DFT results

formula	system	theory	bond order (Wiberg) between As and the ligand phenolic O	minimum Wiberg index of the As=O bonds	max WBI(As–O_oxo)
aqueous [AsO3(C6H5O2)]²⁻ ion	tetrahedral, singlet, ligand bound by 1 phenolic O, protonated at phenolic O; ligand, in any protonation state: catecholate	ωB97M-V/SMD//B3LYP-D4 with no outer waters	0.55	0.95	1.06